Calculated properties

Task: estimate the DFT-r2SCAN result for CoAu$_{2}$CuSn$_{2}$ [C2/m] (remark: doubtful: it includes the strain energy of another functional's geometry).
Answer: enthalpy of formation 0.0 eV per atom

Q: What does rVV10 give for Hf$_{2}$WV$_{2}$Se$_{10}$ [P-3m1]?
A: The enthalpy of formation is -0.8 eV per atom.

Q: What does DFT-PBEsol give for Cu$_{4}$ZnSn [P-1] (remark: doubtful: it relaxed to a cell whose proportions differ from the given one's by over 8%)?
A: The enthalpy of formation is 0.0 eV per atom.

Task: estimate the DFT-PBEsol result for ordered Mg$_{0.2}$Hg$_{0.2}$Zn$_{0.6}$Se [Imm2].
Answer: enthalpy of formation -0.7 eV per atom

Task: estimate the MACE-MPA-0 (machine-learned potential) result for HfTa3C3Si [R3m].
Answer: enthalpy of formation -0.6 eV per atom

Task: estimate the MACE-MPA-0 (machine-learned potential) result for Sc$_{3}$ZrNi$_{2}$ [P4/mmm].
Answer: enthalpy of formation -0.3 eV per atom

Task: estimate the DFT-HSE06 result for MgLa$_{2}$CoC [P4/mmm].
Answer: enthalpy of formation 0.0 eV per atom

Q: What does DFT-PBEsol give for Ca$_{2}$Rh$_{3}$Zn [R-3m]?
A: The enthalpy of formation is -0.4 eV per atom.

Task: estimate the DFT-HSE06 result for Ge$_{2}$Te$_{2}$Se [Cmc2$_{1}$] (remark: doubtful: it includes the strain energy of another functional's geometry).
Answer: enthalpy of formation 0.0 eV per atom

Task: estimate the DFT-PBEsol result for Nb$_{2}$Cr$_{3}$Fe [R-3m].
Answer: enthalpy of formation -0.1 eV per atom

Task: estimate the MACE-MPA-0 (machine-learned potential) result for Pt$_{6}$Mn$_{5}$Ru [C2/m] (remark: not the ground state).
Answer: enthalpy of formation -0.2 eV per atom

Task: estimate the DFT-PBEsol result for TlGa2 [I4/mmm].
Answer: enthalpy of formation 0.1 eV per atom

Task: estimate the DFT-PBEsol result for SbAl$_{3}$N$_{2}$P$_{2}$ [P3m1].
Answer: enthalpy of formation -0.5 eV per atom

Task: estimate the SevenNet-0 (machine-learned potential) result for Ti$_{3}$SiO [Pm-3m].
Answer: enthalpy of formation -1.5 eV per atom

Q: What does DFT-PBEsol give for Rb2Ag2TiSe4 [C222]?
A: The enthalpy of formation is -0.9 eV per atom.

Task: estimate the PET-OMat-S+D3(BJ) (machine-learned potential) result for NaCuHgSiS$_{4}$ [I-4].
Answer: enthalpy of formation -0.6 eV per atom

Q: What does DFT (LDA) give for HfCr$_{4}$Al$_{3}$ [P4/mmm] (remark: doubtful: it includes the strain energy of another functional's geometry)?
A: The enthalpy of formation is 0.1 eV per atom.

Q: What does DFT-HSE06 give for ZrCoGa2 [Cmcm]?
A: The enthalpy of formation is -0.4 eV per atom.

Q: What does PBEsol+D3(BJ) give for ZnIn$_{5}$ [Cmmm] (remark: doubtful: it includes the strain energy of another functional's geometry)?
A: The enthalpy of formation is 0.1 eV per atom.

Q: What does vdW-DF2 give for Mn$_{2}$Fe$_{5}$Pt [P4mm]?
A: The enthalpy of formation is 0.0 eV per atom.

Q: What does DFT-PBEsol give for Cd$_{3}$CaO$_{4}$ [Cmmm]?
A: The enthalpy of formation is -1.6 eV per atom.

Q: What does r2SCAN+D3(BJ) give for LaGeTe3 [P-31m]?
A: The enthalpy of formation is -0.9 eV per atom.

Task: estimate the SevenNet-0 (machine-learned potential) result for Ge2Se3 [Pnma] (remark: doubtful: it includes the strain energy of another functional's geometry).
Answer: enthalpy of formation -0.2 eV per atom

Q: What does DFT-r2SCAN give for RbOsF$_{6}$ [R-3m] (remark: doubtful: two programs disagree under PBEsol)?
A: The enthalpy of formation is -2.4 eV per atom.